Calculated properties

AuRh3Ca2 (R-3m, rhombohedral) was studied in r2SCAN meta-GGA, where its asymmetry parameter η of the Rh EFG tensor equals 0.72.
Within r2SCAN meta-GGA, AgIrLa2 (Pnma, orthorhombic) is found to have an asymmetry parameter η of the La EFG tensor of 0.89, a principal component of the electric field gradient at the iridium site of 13.1 ×10²¹ V/m² and an asymmetry parameter η of the Ir EFG tensor of 0.86.
PtRhRuTa (Pmmm, orthorhombic) was studied in r2SCAN meta-GGA, where its asymmetry parameter η of the Ta EFG tensor equals 0.63, its highest-frequency Ta NQR line equals 21.6 MHz and its asymmetry parameter η of the Ru EFG tensor equals 0.02.
PtIrMo (Imm2, orthorhombic) was studied in r2SCAN meta-GGA, where its asymmetry parameter η of the Mo EFG tensor equals 0.33, its principal component of the electric field gradient at the iridium site equals 6.70 ×10²¹ V/m² and its asymmetry parameter η of the Ir EFG tensor equals 0.31.